Simulation summary

SmCuGa3 (I-4m2) / GGA-PBE / a: 4.227 Å / cell parameter along the c axis: 10.72 Å / density: 7.337 g/cc / ⟨dNN⟩: 2.673 Å